Calculated properties

amorphous In-Ga-Zn oxide (In:Ga:Zn = 4:2:3), O atom (bonded to 2 In and 1 Zn; to 2 In and 2 Zn without the defect; 1.64 Å from the defect) at interstitial H (charge -1; as a hydroxyl; nearest metals In at 2.6 Å, In at 2.8 Å, Zn at 2.8 Å, In at 2.9 Å and Zn at 3.0 Å)
functional: r2SCAN meta-GGA
remark: not checked against measurements; a learned potential made the glass; it may ionize in a larger cell; metals trap two of the electrons, and in HSE06 such forms are almost never as stable as charge +1; without the cell's charged background, about 0.2 eV higher per unit of positive charge; with the core hole its sign may differ
O 1s BE shift (initial state only) vs. mean O BE of the defect-free film: -0.60 eV
initial-state contribution to the O 1s binding energy shift, referenced to the same atom with no defect present: -0.96 eV